DFT results

DFT (PBEsol) run on U2Mo2C3 [C2/m], wavelength: 633, thickness: 10 finished: spectrally averaged (400–700 nm) volume-normalised absorption of a small nanosphere in water = 11.4 μm² per μm³, spectrally averaged (700–1350 nm) volume-normalised absorption of a small nanosphere in water = 4.0 μm² per μm³, mean interband contribution to Im ε between 800 and 2500 nm = 51.4